Calculated properties

GeNbS$_{4}$ [C2/m] | DFT-r2SCAN | density: 3.96 g/cm³ | cohesive energy: 4.40 eV/atom | states at Fermi level: 0.258 per eV per atom
BiNbO$_{2}$Cl$_{4}$ [Pm] | r²SCAN+rVV10 | density: 4.23 g/cm³ | energy above competing phases: 248 meV/atom | cohesive energy: 4.16 eV/atom
Sn2AsBr [R-3m] | r²SCAN+rVV10 | density: 5.75 g/cm³ | energy above competing phases: 89 meV/atom | cohesive energy: 3.14 eV/atom | states at Fermi level: 0.08 per eV per atom
Cs$_{3}$BSb$_{2}$ [P2$_{1}$/c] | r²SCAN+rVV10 | density: 3.85 g/cm³ | energy above competing phases: 166 meV/atom | cohesive energy: 2.72 eV/atom
Li4TiO4 [Cmcm] | DFT-r2SCAN | density: 2.61 g/cm³ | energy above competing phases: -5 meV/atom | cohesive energy: 5.07 eV/atom
LuGaSeS [R3m] | DFT-r2SCAN | density: 5.88 g/cm³ | energy above competing phases: 187 meV/atom | cohesive energy: 4.55 eV/atom
BaCo$_{2}$Ta$_{8}$Se$_{8}$ [P4$_{2}$/m] | DFT-PBEsol | density: 6.25 g/cm³ | states at Fermi level: 0.71 per eV per atom
PbBi$_{2}$Ta$_{2}$O$_{9}$ [I4/mmm] | DFT-r2SCAN | density: 9.91 g/cm³ | energy above competing phases: 29 meV/atom | cohesive energy: 5.73 eV/atom
Mg2Ga2N [P-3m1] | r²SCAN+rVV10 | density: 4.29 g/cm³ | energy above competing phases: 93 meV/atom | cohesive energy: 3.33 eV/atom | states at Fermi level: 0.29 per eV per atom
KY(CN$_{2}$)$_{2}$ [R$\bar{3}$m] | DFT-r2SCAN | density: 2.72 g/cm³ | energy above competing phases: 101 meV/atom | cohesive energy: 5.71 eV/atom
BaAg2Hg2O4 [P4/nbm] | DFT-r2SCAN | density: 8.24 g/cm³ | energy above competing phases: -11 meV/atom | cohesive energy: 3.18 eV/atom
AcTc4Ge2 [Cmmm] | DFT-r2SCAN | density: 9.77 g/cm³ | energy above competing phases: -98 meV/atom | cohesive energy: 5.61 eV/atom | states at Fermi level: 0.51 per eV per atom